According to r2SCAN meta-GGA, the (01$\bar{1}$) face of β-BiTaO$_4$ (outermost layer O, subsurface O and TaO) has a surface energy of 1.1 J/m2.